Calculated properties

Ti<sub>2</sub>VCN<sub>2</sub> in I4/mmm, molybdenum replacing vanadium, 1/5 substitution by r2SCAN meta-GGA => energy of substitution 1.37 eV
Rh<sub>4</sub>Cu<sub>5</sub> in I4/mmm, neutral nitrogen interstitial defect, supercell of 27 atoms by r2SCAN+rVV10+SOC => DOS within ~0.4 eV of E<sub>F</sub> 0.914 states/eV per atom
Co2GeSi in R3 by HISS => calculated energy gap between occupied and unoccupied states 0.000 eV
Nb<sub>8</sub>CN<sub>3</sub> in P-3m1, neutral missing nitrogen atom (site 1 of 2), 48-atom cell, chemical potentials of the pure elements by r2SCAN+SOC => defect formation enthalpy ΔH<sub>f</sub> 3.41 eV
(11-20)-oriented CaNi<sub>2</sub>Ga surface in P6<sub>3</sub>/mmc, 10.2 Å thick by r2SCAN+rVV10 => surface energy γ 1.61 J/m2
L12 TiPt<sub>3</sub>, zirconium replacing platinum, 1/24 substitution by r2SCAN meta-GGA (remark: doubtful) => DOS within ~0.4 eV of E<sub>F</sub> 0.597 states/eV per atom
(11-20)-oriented ScZrP<sub>2</sub> surface in R-3m, 7.4 Å thick by r2SCAN meta-GGA (remark: doubtful) => DOS within ~0.2 eV of E<sub>F</sub> 0.476 states/eV per atom
ZrW<sub>2</sub>Te<sub>6</sub> in P-31m by HSE06 hybrid DFT (remark: doubtful: it includes the strain energy of another functional's geometry) => formation energy from the elements -0.23 eV per atom
WNi<sub>2</sub>Co in Ama2 by RPA@r2SCAN (remark: doubtful: it includes the strain energy of another functional's geometry) => formation energy from the elements 0.03 eV per atom
wakefieldite (YVO<sub>4</sub>), zinc replacing vanadium, 1/8 substitution by DFT-LDA => cell spin magnetic moment 3 μB, maximum spin magnetic moment on a single atom 0.632 μB
BaB<sub>2</sub>PbO<sub>6</sub> in R-3 by r2SCAN+rVV10 => calculated maximum gap around the Fermi energy 2.627 eV, calculated energy gap between occupied and unoccupied states 2.627 eV
LaPd<sub>2</sub>Al<sub>4</sub>Si in P4/nmm, gallium replacing silicon, 1/4 substitution by r2SCAN meta-GGA => lattice parameter a 5.984 Å, lattice constant c 8.313 Å, average bond length at the dopant site (5 nearest neighbors) 2.635 Å, per-atom volume change ΔV/V<sub>0</sub> 0.528 %
Ag<sub>3</sub>Ga<sub>2</sub>Al<sub>6</sub> in R-3m, silicon replacing aluminum (next to 9 Al and 3 Ga), 1/24 substitution by DFT (PBEsol) => DOS within ~0.4 eV of E<sub>F</sub> 0.344 states/eV per atom
Pd2GeO6 in C2/m, sheet, 3 layers by DFT (PBEsol) => calculated band gap E<sub>g</sub> 1.31 eV
LaCo2 in Fd-3m, Ni substituting for Co, 1 in 16 by DFT (PBEsol) => maximum spin magnetic moment on a single atom 0.000 μB
Li<sub>3</sub>Ca<sub>3</sub>Zn<sub>5</sub>Sn in Imm2 by DFT (PBEsol) => mean atomic volume 20.3 Å^3/atom
wurtzite-derived Mg<sub>2</sub>PN<sub>3</sub>, lead replacing phosphorus, 1/8 substitution by HSE06 hybrid DFT (remark: doubtful: it includes the strain energy of another functional's geometry) => energy of substitution 9.17 eV
phi-AgIn2 in I4/mcm by BEEF-vdW (remark: doubtful: it includes the strain energy of another functional's geometry) => formation energy from the elements 0.01 eV per atom
CrSeI in P2<sub>1</sub>/m, two-dimensional (2D) nanosheet, number of layers: 1 by HSE06 hybrid DFT => calculated band gap E<sub>g</sub> 1.61 eV
ordered InGa<sub>0.5</sub>Al<sub>0.5</sub>Se<sub>3</sub> in C2/c by r2SCAN meta-GGA => CBM effective mass 0.17 m₀
Cr<sub>3</sub>Pd<sub>2</sub>, (110)-oriented slab, ca. 8 Å thick, outermost chromium exchanged for vanadium by vdW-DF-C09 => WF 4.65 eV
AgIn<sub>3</sub>Sb<sub>2</sub>Te<sub>2</sub> in P-4m2 by SevenNet-l3i5 (machine-learned potential) => modulus of rigidity (Hill average) 11.27 GPa, E<sub>VRH</sub> 30.65 GPa, second-order elastic constant C<sub>11</sub> 56.05 GPa, second-order elastic constant C<sub>12</sub> 23.88 GPa, second-order elastic constant C<sub>13</sub> 30.90 GPa, second-order elastic constant C<sub>33</sub> 46.17 GPa
MgY2HfO6 in P21/c by DFT (PBEsol) (remark: without LO-TO splitting) => top zone-centre optical mode 685 1/cm
TiRu5Si4 in P4/mmm, (101) surface, 11.5 Å film by HSE06 hybrid DFT => DOS within ~0.2 eV of E<sub>F</sub> 0.278 states/eV per atom